With PBE0-D3(BJ)/SMD//B3LYP-D4, we obtain for Ge–O bond cleavage in Ge(SiH₃)₃-OH (a cluster model of SiGe) by F⁻ in aqueous solution (plus 3 explicit H2O, etchant conc. 1 M, proceeding associatively) (remark: this method missed its lab check; rough, as its top isn't a saddle) a Δ‡G at 25 °C (greatest increase from the reactants or any preceding local minimum) of 83.5 kJ mol⁻¹ and a decadic logarithm of the Eyring–Polanyi rate per bond in s⁻¹ at 25 °C with etchant at 1 mol dm⁻³ of -1.8.

With LC-ωPBE-D3(BJ)/SMD//B3LYP-D4, we obtain for H₃PO₄-assisted hydrolysis of the Si–N bond in the silicon nitride cluster model Si(NH₂)₂F-NH₂ in aqueous solution (plus 3 explicit H2O, etchant conc. 1 M, proceeding associatively) (remark: this method missed its lab check; another of the molecules may react from a side branch more easily; ωB97M-V's Si-N barriers are far below those from measured etch rates) a Δ‡G at 25 °C (greatest increase from the reactants or any preceding local minimum) of 48.9 kJ mol⁻¹ and a decadic logarithm of the Eyring–Polanyi rate per bond in s⁻¹ at 25 °C with etchant at 1 mol dm⁻³ of 4.2.

With LC-ωPBE-D3(BJ)/SMD//B3LYP-D4, we obtain for aqueous H₂O₂ with HF oxidizing the Si-Si bond of the Si native-oxide model cluster SiH(OSiH₃)₂-SiH₃ (one-step oxidation by 1 molar preassociated etchant with 3 added explicit waters) (remark: this method missed its lab check) a Δ‡G at 25 °C (greatest increase from the reactants or any preceding local minimum) of 126.9 kJ mol⁻¹ and a decadic logarithm of the Eyring–Polanyi rate per bond in s⁻¹ at 25 °C with the pre-formed etchant complex at 1 mol dm⁻³ of -9.4.

Calculations on the aqueous oxidation of the Si-B bond of SiH2(OH)-BH3⁻ (a cluster model of boron-doped silicon) by H2O2 with NH3 (one-step oxidation by 1 molar preassociated etchant with 3 added explicit waters) with DLPNO-CCSD(T)/CBS//B3LYP-D4 plus ωB97M-V/SMD solvation (remark: this method missed its lab check) yield a Δ‡G at 25 °C (greatest increase from the reactants or any preceding local minimum) of 99.0 kJ mol⁻¹ and a decadic logarithm of the Eyring–Polanyi rate per bond in s⁻¹ at 25 °C with the pre-formed etchant complex at 1 mol dm⁻³ of -4.6.